## Gd in place of Hf at the head-to-tail 90° domain wall on (011) in polar orthorhombic (Pca21) HfO2, a twin that exchanges b and c, by the operation (a,c,b), charge -1, defect at (0.5, 0.5, 0) of the non-polar parent's cell, one defect per 74 Å² of wall, wall moving with oxygen staying in its cation tetrahedron
r²SCAN on r²SCAN+rVV10 geometries results
remark: not checked against measurements; the periodic cell distorts the wall's potential step; the wall slides freely from some places; uncorrected for its images' field, which can attract the wall
maximum cumulative energy rise as the domain wall passes the defect, easier direction: 0.247 eV
highest overall energy barrier for domain-wall motion past the defect in the harder direction: 0.280 eV